Simulation summary

Compound & Theory & Remark & Result \\
\hline
(OH$_2$)_S in free-standing monolayer 2H-MoS$_2$ & hybrid DFT (HSE06) & the same atoms are lower as another defect; not checked against measurements & formation energy when neutral (from O2 gas, H2 gas and α-S) 0.69 eV \\
C_S + C_S (top–bottom nearest neighbors) in WS$_2$ (2H, free-standing monolayer) & hybrid DFT (HSE06) & not checked against measurements & formation energy when neutral (from graphite and α-S) 7.39 eV \\